Calculated properties

Calculations on Cu3InTe4 [#115] with Boltzmann equation in r2SCAN+rVV10 (remark: without scattering by electrons; metallic, and in good metals electrons carry most of the heat; the lattice part leaves out scattering by electrons, so may be too high) yield a ratio of the lattice thermal conductivity in r2SCAN with dispersion forces at 300 K in the best direction to that in the worst of 1.5, a lattice thermal conductivity in r2SCAN with dispersion forces at 300 K in the worst direction of 4.50 W/(m K) and a mean lattice thermal conductivity at 300 K by the Boltzmann equation in r2SCAN of 6.01 W/(m K).

Calculations on LiY2AlO [#123] (temperature: 300, mass of: Li, mass: 28.0) with Boltzmann equation in r2SCAN, with Li's mass set to 28 (remark: without scattering by electrons; metallic, and in good metals electrons carry most of the heat; the lattice part leaves out scattering by electrons, so may be too high) yield a mean lattice thermal conductivity at 300 K by the Boltzmann equation in r2SCAN, with one element's mass changed of 8.11 W/(m K), a lattice thermal conductivity in its best direction at 300 K by the Boltzmann equation in r2SCAN, with one element's mass changed of 8.64 W/(m K), a lattice thermal conductivity in its worst direction at 300 K by the Boltzmann equation in r2SCAN, with one element's mass changed of 7.07 W/(m K), a ratio of the best direction's lattice thermal conductivity to the worst's at 300 K by the Boltzmann equation in r2SCAN, with one element's mass changed of 1.22, a mean lattice thermal conductivity with one isotope of each element at 300 K by the Boltzmann equation in r2SCAN, with one element's mass changed of 8.34 W/(m K) and a lattice thermal conductivity along a at 300 K by the Boltzmann equation in r2SCAN, with one element's mass changed of 8.64 W/(m K).

With r2SCAN+U, we obtain for CoTi2O2(PO4)2 [P21/c] a volume of 11.6 Å³ per atom.

With r2SCAN+rVV10, we obtain for Y5Si2Bi2 [#64] a magnetic moment of 0.00 μB per atom.

Calculations on the (100) surface of AgCuIn2Se4 [I-4] with r2SCAN+rVV10 (remark: perhaps lowered by a distortion) yield a surface energy of 0.86 J/m².

With r2SCAN meta-GGA, we obtain for Mn5Co2 [R-3m] a largest atomic moment of 3.48 μB, a magnetisation of 0.00 T and a size of the spin polarisation at Fermi level of 0.00 %.

With r2SCAN, of the electrons alone, at long wavelengths, we obtain for ScInS3 [I41/amd] a birefringence of 0.018 and a refractive index of 2.517.

Calculations on the (010) surface of La3Ir [Pnma] with r2SCAN meta-GGA yield a surface energy of 0.75 J/m².